{"formula": "cubic Ni3B7O13I boracite", "xc": "r2SCAN+U", "bulk over shear modulus": 1.72, "longitudinal sound speed [km/s]": 8.27, "transverse sound speed [km/s]": 4.73, "mean sound speed [km/s]": 5.26, "Debye temperature [K]": 750, "minimum lattice thermal conductivity [W/(m K)]": 2.3}
{"formula": "Rb2Sr2IrO6", "sg": "C2/m, no. 12", "xc": "DFT (r2SCAN)", "volume [Å³/atom]": 18.6}
{"formula": "TlMoO2(PO4)", "sg": "Fddd", "xc": "DFT (r2SCAN)", "electrons per atom (filled shells, Tl 6s)": 1.9, "band centre from the valence band top (filled shells, Tl 6s) [eV]": -1.93, "electrons per atom (filled shells, Tl 6p)": 0.4, "band centre from the valence band top (filled shells, Tl 6p) [eV]": -2.76, "electrons per atom (filled shells, Mo 4d)": 3.4, "band centre from the valence band top (filled shells, Mo 4d) [eV]": -4.08}
{"formula": "DyHg3", "sg": "P63/mmc, no. 194", "xc": "DFT (r2SCAN)", "remark": "metallic, and in good metals electrons carry most of the heat", "bulk over shear modulus": 3.73, "longitudinal sound speed [km/s]": 2.66, "transverse sound speed [km/s]": 1.18, "mean sound speed [km/s]": 1.33, "Debye temperature [K]": 139, "minimum lattice thermal conductivity [W/(m K)]": 0.34}
{"formula": "MnIn5I7", "sg": "Cm, no. 8", "xc": "r2SCAN+U+rVV10", "mean Bader basin volume (Mn) [Å³]": 15.9, "mean Bader basin volume (In) [Å³]": 33.2, "mean Bader basin volume (I) [Å³]": 48.9}
{"formula": "AgSb3", "sg": "R-3m, no. 166", "xc": "r2SCAN+rVV10", "shear modulus [GPa]": 26.3, "Young's modulus [GPa]": 70.0, "Poisson ratio": 0.33, "density [g/cm³]": 7.59, "hydrostatic bulk modulus [GPa]": 69.9, "universal anisotropy index": 4.2}
{"formula": "Cr3CoN", "sg": "Cmcm, no. 63", "xc": "DFT (r2SCAN)", "remark": "metallic, and in good metals electrons carry most of the heat", "bulk over shear modulus": 1.57, "longitudinal sound speed [km/s]": 5.72, "transverse sound speed [km/s]": 3.35, "mean sound speed [km/s]": 3.72, "Debye temperature [K]": 497, "minimum lattice thermal conductivity [W/(m K)]": 1.4}
{"formula": "AgFeF5", "sg": "C2/c, no. 15", "xc": "r2SCAN+U", "hole mass (at 3° from [101]) [m_e]": 1.8, "hole mass (along b) [m_e]": 2.4, "hole mass (at 13° from [10−1]) [m_e]": 10}
{"formula": "CsBaCrF6", "sg": "Imma", "xc": "r2SCAN+U", "mean electron mass [m_e]": 2.00}
{"formula": "MoRu4Al3", "sg": "P4/mmm, no. 123", "xc": "DFT (r2SCAN)", "nearest neighbours (Ru–Al) [Å]": 2.60, "nearest neighbours (Mo–Ru) [Å]": 2.61}
{"formula": "NaPbSI", "sg": "R3m", "xc": "r2SCAN+rVV10", "electron mass (in the ab plane) [m_e]": 0.52, "electron mass (along c) [m_e]": 0.41}
{"formula": "Y2MgRuC", "sg": "P4/mmm, no. 123", "xc": "DFT (r2SCAN)", "interband ε2 (3 eV)": 9.7, "interband ε2 (5 eV)": 5.9}
{"formula": "Ta2PdSe4S2", "sg": "C2/m", "xc": "r2SCAN+rVV10", "elastic constant (C46) [GPa]": -5.4}
{"formula": "K2ZnP2O7", "sg": "P42/mnm, no. 136", "xc": "r2SCAN shifted to the HSE06 gap", "refractive index at 589 nm (across c)": 1.56, "refractive index at 589 nm (along c)": 1.57}
{"formula": "high-pressure (VO)2P2O7", "xc": "r2SCAN+U", "shear modulus [GPa]": 65.6, "Young's modulus [GPa]": 151, "Poisson ratio": 0.15, "density [g/cm³]": 3.43, "hydrostatic bulk modulus [GPa]": 63.0, "universal anisotropy index": 1.2}
{"formula": "Ba4CaZn", "sg": "P4/mmm", "xc": "DFT (r2SCAN)", "log moment slope with log volume": 0.11, "hydrostatic bulk modulus [GPa]": 12.6}
{"formula": "MgMnCl6", "sg": "C2", "xc": "r2SCAN+U+rVV10", "elastic constant (C44) [GPa]": 4.3, "elastic constant (C55) [GPa]": 6.0, "elastic constant (C66) [GPa]": 17.5, "elastic constant (C15) [GPa]": 0.2, "elastic constant (C25) [GPa]": -0.7, "elastic constant (C35) [GPa]": -0.6}
{"formula": "NaZn2AlSe4", "sg": "I-42m", "xc": "r2SCAN+rVV10 shifted to the HSE06 gap", "theoretical onset above band gap [eV]": 0.12, "onset of direct absorption at 10 per μm [eV]": 3.83, "direct absorption at 589 nm [per μm]": 0.00, "efficiency of an ideal solar cell 0.5 μm thick by direct absorption [%]": 6.9}
{"formula": "Ca3Ga2GeSi", "sg": "Imm2, no. 44", "xc": "DFT (r2SCAN)", "nearest neighbours (Ga–Ga) [Å]": 2.41, "nearest neighbours (Ga–Si) [Å]": 2.45, "nearest neighbours (Ga–Ge) [Å]": 2.49, "nearest neighbours (Ca–Ga) [Å]": 3.10, "nearest neighbours (Ca–Ge) [Å]": 3.12}
{"formula": "Na2Li2ZnTeO6", "sg": "C2, no. 5", "xc": "DFT (r2SCAN)", "electron mass (along b) [m_e]": 0.45, "electron mass (normal to the bc plane) [m_e]": 0.47, "electron mass (along c) [m_e]": 0.49}
{"formula": "ZrTaPd14", "sg": "P4/mmm", "xc": "DFT (r2SCAN)", "colour CIELAB (L*)": 83, "colour CIELAB (a*)": 0.00, "colour CIELAB (b*)": 3, "colour CIELAB (C*)": 3}
{"formula": "CsCuScBr6", "sg": "P1, no. 1", "xc": "r2SCAN+rVV10", "theoretical band gap [eV]": 0.70}
{"formula": "HfZr4TiSi4", "sg": "P4/m, no. 83", "xc": "DFT (r2SCAN)", "elastic constant (C16) [GPa]": -1.7}
{"formula": "C13H8CuN7S", "sg": "P21/m", "xc": "r2SCAN+rVV10", "hole mass (along a) [m_e]": 0.62, "hole mass (normal to the ab plane) [m_e]": 9.2}
{"formula": "Ti2VO3(PO4)", "sg": "P1, no. 1", "xc": "r2SCAN+U", "elastic constant (C44) [GPa]": 61.8, "elastic constant (C55) [GPa]": 62.8, "elastic constant (C66) [GPa]": 71.3, "elastic constant (C14) [GPa]": -1.8, "elastic constant (C15) [GPa]": 8.9, "elastic constant (C16) [GPa]": 6.6}
{"formula": "SbTeI", "sg": "C2/m, no. 12", "xc": "r2SCAN+rVV10", "field gradient Vzz (Sb) [×10²¹ V/m²]": -15.7, "field gradient's asymmetry (Sb)": 0.11, "quadrupole coupling size (Sb) [MHz]": 206, "highest NQR line (Sb) [MHz]": 61.6, "field gradient Vzz (Te) [×10²¹ V/m²]": 20.6, "field gradient's asymmetry (Te)": 0.53}
{"formula": "Yb2RhRuO6", "sg": "C2/m, no. 12", "xc": "DFT (r2SCAN)", "net moment [μB/atom]": 0.30}
{"formula": "Zr4NS", "sg": "I41md, no. 109", "xc": "DFT (r2SCAN)", "absorption of a small sphere in water (400 to 700 nm) [μm²/μm³]": 15, "absorption of a small sphere in water (700 to 1350 nm) [μm²/μm³]": 5.9}
{"formula": "Cs2CdSnTe4", "sg": "I-42m, no. 121", "xc": "r2SCAN+rVV10", "distance to the next valence band [eV]": 0.00}
{"formula": "Au2PdGa", "sg": "P4/mmm, no. 123", "xc": "DFT (r2SCAN)", "colour CIELAB (L*)": 78, "colour CIELAB (a*)": 2, "colour CIELAB (b*)": 8, "colour CIELAB (C*)": 9}
{"formula": "Cs2LiLuBi2", "sg": "Ibam, no. 72", "xc": "r2SCAN+rVV10", "quadrupole coupling size (Li) [MHz]": 0.064, "highest NQR line (Li) [MHz]": 0.035, "field gradient Vzz (Lu) [×10²¹ V/m²]": 11.2, "field gradient's asymmetry (Lu)": 0.87, "quadrupole coupling size (Lu) [MHz]": 944, "highest NQR line (Lu) [MHz]": 186}
{"formula": "Bi2CdGeO6", "sg": "P21/c", "xc": "DFT (r2SCAN)", "mean Bader charge (Bi) [e]": 1.94, "mean Bader charge (Cd) [e]": 1.34, "mean Bader charge (Ge) [e]": 2.44, "mean Bader charge (O) [e]": -1.28}